{"formula": "Rh3NiAl4", "sg": "P4/mmm", "xc": "DFT-PBEsol", "density of states N(E) averaged over approximately EF ± 0.2 eV [states/eV per atom]": 0.399, "VRH shear modulus G [GPa]": 89.55, "VRH Young's modulus [GPa]": 234.1, "single-crystal elastic constant C11 [GPa]": 299.0, "single-crystal elastic constant C12 [GPa]": 136.5, "single-crystal elastic constant C13 [GPa]": 172.3}
{"formula": "V5MnNi4", "sg": "P4/mmm", "xc": "DFT-PBEsol", "density of states N(E) averaged over approximately EF ± 0.2 eV [states/eV per atom]": 1.007, "near-EF spin polarization [%]": 10.96, "single-crystal elastic constant C11 [GPa]": 394.7, "single-crystal elastic constant C12 [GPa]": 96.78, "single-crystal elastic constant C13 [GPa]": 165.9, "single-crystal elastic constant C33 [GPa]": 368.1}
{"formula": "Mn2Pd4InAs", "sg": "R-3m", "xc": "DFT-r2SCAN", "density of states N(E) averaged over approximately EF ± 0.2 eV [states/eV per atom]": 0.362, "near-EF spin polarization [%]": -17.07, "maximum spin magnetic moment on a single atom [μ_B]": 4.295}
{"formula": "V2Ni3", "sg": "Cmcm", "xc": "DFT-HSE06", "density of states N(E) averaged over approximately EF ± 0.2 eV [states/eV per atom]": 0.333, "near-EF spin polarization [%]": 19.34, "maximum spin magnetic moment on a single atom [μ_B]": 0.942}
{"formula": "Ti4CrS4", "sg": "I4/m", "xc": "optPBE-vdW", "density of states N(E) averaged over approximately EF ± 0.2 eV [states/eV per atom]": 0.518}
{"formula": "La2Au3Al4Ge", "sg": "P-4m2", "xc": "mBEEF", "density of states N(E) averaged over approximately EF ± 0.2 eV [states/eV per atom]": 0.379}
{"formula": "Pt2Zr2O", "sg": "P4/mmm", "xc": "DFT-HSE06", "density of states N(E) averaged over approximately EF ± 0.2 eV [states/eV per atom]": 0.481}
{"formula": "CeLi2Zn3", "sg": "P6/mmm", "xc": "DFT-PBEsol", "remark": "doubtful", "density of states N(E) averaged over approximately EF ± 0.2 eV [states/eV per atom]": 1.607}
{"formula": "Co2Ag3Al3", "sg": "P4/mmm", "xc": "DFT-HSE06", "density of states N(E) averaged over approximately EF ± 0.2 eV [states/eV per atom]": 0.203, "near-EF spin polarization [%]": 0.79, "maximum spin magnetic moment on a single atom [μ_B]": 1.702}
{"formula": "gadolinium(III) hydride (GdH3)", "sg": "P63/mmc", "xc": "DFT-PBEsol", "density of states N(E) averaged over approximately EF ± 0.2 eV [states/eV per atom]": 0.039, "near-EF spin polarization [%]": 32.35, "maximum spin magnetic moment on a single atom [μ_B]": 6.799}
{"formula": "PbCrF6", "sg": "R-3", "xc": "MS-B86bl", "density of states N(E) averaged over approximately EF ± 0.2 eV [states/eV per atom]": 0.787, "near-EF spin polarization [%]": 100, "maximum spin magnetic moment on a single atom [μ_B]": 2.028}
{"formula": "A7 P", "sg": "R-3m", "case": "+1% uniaxial strain along [1-100]", "xc": "N12", "density of states N(E) averaged over approximately EF ± 0.2 eV [states/eV per atom]": 0.143}
{"formula": "MnAuIn", "sg": "I4mm", "xc": "DFT (LDA)", "density of states N(E) averaged over approximately EF ± 0.2 eV [states/eV per atom]": 0.622, "average Fermi velocity [10⁵ m/s]": 4.480, "near-EF spin polarization [%]": -41.98, "maximum spin magnetic moment on a single atom [μ_B]": 3.253}
{"formula": "ScTa2Ga4", "sg": "I4/mmm", "case": "+1.5% biaxial strain in the (001) plane", "xc": "r2SCAN+SOC", "density of states N(E) averaged over approximately EF ± 0.2 eV [states/eV per atom]": 0.362, "strain energy [meV per atom]": 6.811, "direction-averaged in-plane stress σip (positive for tension) [GPa]": 4.176}
{"formula": "TaNbCo6", "sg": "Pmm2", "xc": "DFT-r2SCAN", "density of states N(E) averaged over approximately EF ± 0.2 eV [states/eV per atom]": 0.711, "near-EF spin polarization [%]": -49.66, "VRH shear modulus G [GPa]": 85.62, "VRH Young's modulus [GPa]": 225.7, "maximum spin magnetic moment on a single atom [μ_B]": 1.516, "VRH Poisson's ratio": 0.318}
{"formula": "Hf2N", "sg": "I41/amd", "xc": "DFT (LDA)", "density of states N(E) averaged over approximately EF ± 0.2 eV [states/eV per atom]": 0.406}
{"formula": "Fe3Cu4", "sg": "R3", "case": "+4.5% biaxial strain in the (10-10) plane, other dimensions held", "xc": "DFT-PBEsol", "density of states N(E) averaged over approximately EF ± 0.2 eV [states/eV per atom]": 0.919, "near-EF spin polarization [%]": -60.51, "maximum spin magnetic moment on a single atom [μ_B]": 2.557, "direction-averaged in-plane stress σip (positive for tension) [GPa]": 13.85}
{"formula": "Co3Pd2Fe3", "sg": "P3m1", "xc": "r2SCAN+rVV10", "density of states N(E) averaged over approximately EF ± 0.2 eV [states/eV per atom]": 0.705, "near-EF spin polarization [%]": -61.31, "maximum spin magnetic moment on a single atom [μ_B]": 3.082, "orbital moment m_orb of the most strongly magnetic element [μ_B]": 0.060}
{"formula": "HfPdCu", "sg": "I4mm", "case": "-1.5% biaxial strain in the (110) plane, other dimensions held", "xc": "HISS", "density of states N(E) averaged over approximately EF ± 0.2 eV [states/eV per atom]": 0.258, "average Fermi velocity [10⁵ m/s]": 7.050, "strain energy [meV per atom]": 9.651, "direction-averaged in-plane stress σip (positive for tension) [GPa]": -6.714}
{"formula": "ZrPtIn", "sg": "P-62m", "xc": "AM05", "density of states N(E) averaged over approximately EF ± 0.2 eV [states/eV per atom]": 0.332}
{"formula": "Pd7Sn3", "sg": "C2/m", "case": "+3% biaxial strain in the (001) plane", "xc": "MN15-L", "density of states N(E) averaged over approximately EF ± 0.2 eV [states/eV per atom]": 0.376}
{"formula": "TiMoSe4", "sg": "Cmm2", "xc": "DFT (LDA)", "density of states N(E) averaged over approximately EF ± 0.2 eV [states/eV per atom]": 0.687}
{"formula": "MoCoNiSi6", "sg": "Imm2", "xc": "DFT-r2SCAN", "density of states N(E) averaged over approximately EF ± 0.2 eV [states/eV per atom]": 0.268}
{"formula": "Fe2Pd3Ni3", "sg": "Pm", "case": "-1.5% biaxial strain in the (001) plane", "xc": "DFT-PBEsol", "density of states N(E) averaged over approximately EF ± 0.2 eV [states/eV per atom]": 1.022, "near-EF spin polarization [%]": -60.25, "maximum spin magnetic moment on a single atom [μ_B]": 2.719, "strain energy [meV per atom]": 7.035, "direction-averaged in-plane stress σip (positive for tension) [GPa]": -6.084}
{"formula": "NbSnPtS6", "sg": "P3m1", "case": "+2.25% shear strain between [1-100] and [11-20]", "xc": "DFT-HSE06", "density of states N(E) averaged over approximately EF ± 0.2 eV [states/eV per atom]": 0.181}
{"formula": "NbSn2Se4Te2", "sg": "P3m1", "xc": "DFT (LDA)", "density of states N(E) averaged over approximately EF ± 0.2 eV [states/eV per atom]": 0.455}
{"formula": "Re7Fe", "sg": "Fm-3m", "xc": "DFT-r2SCAN", "density of states N(E) averaged over approximately EF ± 0.2 eV [states/eV per atom]": 0.765, "near-EF spin polarization [%]": -3.81, "maximum spin magnetic moment on a single atom [μ_B]": 2.261}
{"formula": "TiRuPtAl", "sg": "I-4m2", "xc": "DFT-PBEsol", "density of states N(E) averaged over approximately EF ± 0.2 eV [states/eV per atom]": 0.271, "average Fermi velocity [10⁵ m/s]": 6.208, "VRH shear modulus G [GPa]": 105.6, "VRH Young's modulus [GPa]": 273.8, "single-crystal elastic constant C11 [GPa]": 332.6, "single-crystal elastic constant C12 [GPa]": 181.2}
{"formula": "BaCu2O3", "sg": "Cmmm", "case": "-0.5% biaxial strain in the (001) plane", "xc": "DFT-PBEsol", "density of states N(E) averaged over approximately EF ± 0.2 eV [states/eV per atom]": 0.301, "strain energy [meV per atom]": 0.948, "direction-averaged in-plane stress σip (positive for tension) [GPa]": -1.661}
{"formula": "Hf3InP", "sg": "Cmcm", "xc": "DFT-HSE06", "density of states N(E) averaged over approximately EF ± 0.2 eV [states/eV per atom]": 0.500}
{"formula": "AgCu2PO4", "sg": "I-42m", "xc": "DFT-PBEsol", "density of states N(E) averaged over approximately EF ± 0.2 eV [states/eV per atom]": 0.799}
{"formula": "V2Mo3", "sg": "R-3m", "xc": "DFT-r2SCAN", "density of states N(E) averaged over approximately EF ± 0.2 eV [states/eV per atom]": 0.585}